Computed values

Q: What does r2SCAN+rVV10 give for the ligand transfer F* + SiHCl(CH3)2 → Cl* + SiHF(CH3)2, which hands Cl to a top Al atom (originally bonded to 2 O and 2 F) on a-Al₂O₃ with an areal fluorine density of 7.2×10¹⁴ cm⁻² (1.11 nm² cell) (remark: one patch of a glass that a learned potential made; the surface is metastable, as it has a lower form)?
A: The Bader charge of the reacting Al atom at the transition state is 2.59 e, the Bader charge of the reacting F atom at the transition state is -0.91 e, the Bader charge of the reacting Si atom at the transition state is 2.92 e and the Bader charge of the reacting Cl atom at the transition state is -0.78 e.